Calculated properties

Task: estimate the DFT-r2SCAN result for the Ge2SiC (11-20) surface (P3m1) (8.8 Å thin film).
Answer: VBM depth below vacuum 4.68 eV

Experiment gives undoped Al0.25Ga0.25In0.5P (alloy, F-43m) a band gap of 2.25 eV (disordered alloy, at direct-indirect crossover composition).
Task: estimate the DFT-PBEsol result for a Si_In center (site 1 of 2) in In2GaAlP4 (Cm) (-2% biaxial strain in the (001) plane (indexed on the ordered cell), 12.5% Si doping).
Answer: calculated maximum bandgap in the neighbourhood of the Fermi energy 1.228 eV and calculated energy gap between occupied and unoccupied states 0.000 eV

Q: What does DFT-r2SCAN give for the Y3In2N5 (11-20) surface (R-3m) (6.9 Å thin film)?
A: The VBM depth below vacuum is 3.64 eV.

Q: What does DFT-PBEsol give for the InAl2P2As (100) surface (Imm2) (6.0 Å thin film)?
A: The VBM depth below vacuum is 5.41 eV.

Q: What does PBE+D3 give for an Ag_Si center in SiO2 (silicon dioxide) (I41/amd) (1 in every 10 substituted)?
A: The cell spin magnetic moment is 1 μB and the highest spin moment of any atom is 0.367 μB.

Experiment gives HfTiO4 (orthorhombic, Pbcn) an optical gap of 3.42 eV (film, annealed, indirect allowed transition, XPS Hf:Ti 0.38:0.62, optical absorption).
Task: estimate the LAK result for HfTiO4 (hafnium titanate) (Pc).
Answer: calculated maximum bandgap in the neighbourhood of the Fermi energy 3.803 eV and calculated energy gap between occupied and unoccupied states 3.803 eV

Q: What does AM05 give for RuAg (R-3m)?
A: The V/N is 14.7 A^3/atom.

Q: What does DFT-PBE give for Rh2CdPb2Ge (Fmm2)?
A: The V/N is 20.7 A^3/atom.

Q: What does DFT-PBEsol give for an In_Ti center (site 2 of 2) in HfWTi2O8 (Cmm2) (1 in every 4 substituted)?
A: The cell parameter a is 6.638 Å, the lattice parameter b is 6.744 Å, the lattice parameter c is 6.135 Å, the mean dopant-site bond length (CN = 6) is 2.160 Å and the relative change in volume per atom is 2.795 %.

Task: estimate the PET-OMat-S (machine-learned potential) result for the (11-20) surface of VSe (vanadium monoselenide) (P63/mmc) (3.6 Å thin film) (remark: not the ground state).
Answer: specific surface energy 0.35 J m⁻²

Q: What does DFT-PBEsol give for a sheet of Al2Ga2Te2SeS?
A: The E_mix (reference: Ga4Te2SeS and Al4Te2SeS sheets of the same type) is -9.792 meV/atom.

Q: What does DFT (LDA) give for a sheet of Ga2SeS (remark: doubtful)?
A: The VBM depth below vacuum is 6.12 eV.